RuOF2 (Pca21) | r2SCAN+rVV10 | band-gap shift per unit pressure: -10.7 meV/GPa | theoretical V(dE_g/dV): 0.63 eV | theoretical change in the smallest direct energy gap per unit volumetric strain: 0.52 eV | logarithmic volume derivative of the magnetic moment: 0.31 | bulk modulus B: 58.7 GPa
BaAl3Br12 (R3c) | r2SCAN+rVV10 | magnitude of e²qQ/h at the Al site: 3.60 MHz | highest-frequency Al NQR line: 1.06 MHz
AgAu4Zn (C2/m) | r²SCAN | mean atomic volume: 17 A^3/atom
YAm5N6 (C2/m) | r²SCAN | shortest Am–N distance: 2.48 Å | shortest Y–N distance: 2.48 Å
YCu2Al (Fm-3m) | r²SCAN | R at λ = 450 nm: 43 % | R at λ = 550 nm: 45 % | R at λ = 633 nm: 50 % | R at λ = 650 nm: 51 %
PrBiCu2O2S2 (P4mm) | r²SCAN | mean atomic volume: 16 A^3/atom
Cs3ZnBr5 (I4/mcm) | r2SCAN + SOC | SOC-induced valence-band spin splitting: 0.00 meV | linear spin-splitting coefficient for holes: 0.00 eV Å | conduction-electron spin splitting: 0.00 meV | conduction-band spin-splitting constant α: 0.00 eV Å
Ba6Ag5Zn (Cmmm) | r²SCAN | plasma frequency: 3.54 eV | root mean square (RMS) electron velocity on the Fermi surface: 4.08 ×10⁵ m/s | figure of merit ρ0λ: 17.2 ×10⁻¹⁶ Ω m² | plasma frequency along the direction where it is lowest: 3.37 eV | ωp,max: 3.75 eV | product of resistivity and electron mean free path along the most favourable axis: 15.7 ×10⁻¹⁶ Ω m²
Ta4BSe5 (C2/m) | r²SCAN | C44: 56.3 GPa | C55: 43.4 GPa | C66: 50.5 GPa | C15: 3.0 GPa | C25: -11.7 GPa | C35: -17.6 GPa
BaSr2RuO6 (P21/c) | r²SCAN | bulk modulus B0: 96 GPa
Pd6Cu3In (P21/m) | r²SCAN | number of electrons in occupied 5p states per In atom: 2.0 | centre of gravity of the occupied In 5p states with respect to the Fermi energy: -3.83 eV
Nb3MnB7 (Cmcm) | r²SCAN | plasma frequency: 2.95 eV | root mean square (RMS) electron velocity on the Fermi surface: 3.32 ×10⁵ m/s | figure of merit ρ0λ: 20.4 ×10⁻¹⁶ Ω m² | plasma frequency along the direction where it is lowest: 2.46 eV | ωp,max: 3.52 eV | product of resistivity and electron mean free path along the most favourable axis: 14.2 ×10⁻¹⁶ Ω m²
alpha-ThNi2P2 | r²SCAN | absorption cross section per unit volume of a small sphere in water from 400 to 700 nm: 15 μm²/μm³ | absorption cross section per unit volume of a small sphere in water from 700 to 1350 nm: 6.9 μm²/μm³
Sr2CuF6 (Cmce) | r²SCAN | magnitude of e²qQ/h at the Cu site: 66.1 MHz | highest-frequency Cu NQR line: 33.1 MHz
Mg5Pt3 (C2/m) | r²SCAN | density of states at the Fermi energy including spin-orbit interaction: 0.31 per eV per atom | cohesive energy per atom with spin-orbit coupling (SOC): 3.71 eV per atom
Co3Si7 (Im-3m) | r²SCAN | C11: 360 GPa | C12: 98.4 GPa | C44: 116 GPa